brownmillerite Sr₂In₂O₅, Al_In (6-fold site), 1 of 8 replaced / HSE06 (remark: doubtful: it includes the strain energy of another functional's geometry) / energy of substitution -3.44 eV
CrNi5 [P-62m], Al substituting for Ni (next to 3 Cr and 9 Ni), 1 in 30 / BEEF-vdW (remark: doubtful: it includes the strain energy of another functional's geometry) / energy of substitution -1.06 eV